Computed values

formula & space group & system & theory & remark & formation energy with Fermi level in mid gap [eV] \\
\hline
γ-Ge$_{3}$N$_{4}$ & - & Sb replacing Ge (Sb$_\text{Ge}$), 16d site (0.5, 0.5, 0.5), in equilibrium with the host's decomposition products & r²SCAN with HSE06 band edges & - & 1.53 \\
InAlN2 & Pmc21 & N on Al's site, in equilibrium with the phases into which the crystal would decompose & r²SCAN with HSE06 band edges & - & 6.13 \\
bixbyite In$_{2}$O$_{3}$ & - & Cl interstitial (Cl$_\text{i}$), at the chemical potential limit most favorable to the defect & r²SCAN with HSE06 band edges & further charges may be stable & 4.62 \\
MgHgSi2P4 & I-4 & Si on Mg's site, in the growth that favours it most & r²SCAN with HSE06 band edges & - & 1.03 \\
W2SeS3 & Pm & interstitial Se, in the growth that favours it most & r²SCAN+rVV10 with HSE06 band edges & further charges may be stable & 3.50 \\
O$_{4}$SrY$_{2}$ & #62 & H interstitial (H$_\text{i}$), at the chemical potential limit most favorable to the defect & r²SCAN with HSE06 band edges & - & 0.84 \\
GaIn$_{7}$P$_{8}$ & #216 & Mg replacing Ga (Mg$_\text{Ga}$), at the chemical potential limit most favorable to the defect & r²SCAN+rVV10 with HSE06 band edges & - & 0.15 \\
O$_{7}$P$_{2}$Si & #176 & F replacing O (F$_\text{O}$), most favourable growth environment for this defect, position 12i, (x, y, z) = (0.06, 0.33, 0.09) & r²SCAN with HSE06 band edges & - & 1.50 \\
S$_{3}$SeZn$_{4}$ & #160 & Se on the S site (Se$_\text{S}$), 3a site (0, 0, 0.06), most favorable growth conditions for the defect & r²SCAN with HSE06 band edges & - & 0.02 \\
Cu$_{2}$O$_{4}$W & #2 & C replacing O (C$_\text{O}$), most favourable growth environment for this defect, position 2i, (x, y, z) = (0.13, 0.66, 0.6) & r²SCAN with HSE06 band edges & - & 5.07 \\
Cd$_{2}$HgS$_{3}$ & #9 & S interstitial (S$_\text{i}$), at the chemical potential limit most favorable to the defect & r²SCAN+rVV10 with HSE06 band edges & - & 1.47 \\
Cd4ZnS5 & R3m & S on Cd's site, site 3a at 0 0 0.2, in the growth that favours it most & r²SCAN with HSE06 band edges & - & 2.09 \\